rSCAN gives the Mo3W(0001) surface [R-3m, no. 166] (3.6 Å slab) a vacuum work function of 4.22 eV.

DFT-PBEsol gives a neutral Mo antisite on the Se site in Mo2S2SeTe [P3m1, no. 156] (supercell size: 24 atoms, reference: pure elements) (remark: doubtful: it includes the strain energy of another functional's geometry) a formation enthalpy of 5.05 eV.